PBE predicts that Cu substituting for Ru in LaRu2P2 (I4/mmm) (1 in 10) (remark: doubtful: it includes the strain energy of another functional's geometry) has a substitution energy of 1.48 eV. PET-OMAD-S (machine-learned potential) gives substitutional Zn on the Li site in LiNa2SbO4 (No. 187) (ε_biaxial = -1%, strain plane (0001) in the ordered-cell basis, doping level 1/4) a substitution energy of -0.61 eV. PBE gives substitutional Bi on the Sn site (site 2 of 2) in Sn2GeSiO8 (No. 47) (1/8 substitution) a substitution energy of 3.07 eV. LDA predicts that substitutional P on the Se site (site 2 of 3) in Ga4Se3S (No. 156) (1/12 substitution) (remark: doubtful: it includes the strain energy of another functional's geometry) has a substitution energy of 1.49 eV. PET-MAD-S 1.6 (machine-learned potential) gives substitutional P on the Se site (site 2 of 2) in GaTlTeSe (No. 40) (1/8 substitution) a substitution energy of 1.73 eV. PBE predicts that substitutional Zn on the In site (site 1 of 2) in InGaAs2 (No. 156) (1/8 substitution) (remark: doubtful: it includes the strain energy of another functional's geometry) has a substitution energy of 0.26 eV. PBEsol+D3 gives substitutional Ga on the C site in SiCO4 (No. 4) (1/4 substitution) (remark: doubtful: it includes the strain energy of another functional's geometry) a substitution energy of -0.50 eV. optB88-vdW gives substitutional Bi on the Te site (site 5 of 7) in Mo2W2SeTe7 (No. 6) (1/14 substitution) (remark: doubtful: it includes the strain energy of another functional's geometry) a substitution energy of 1.11 eV.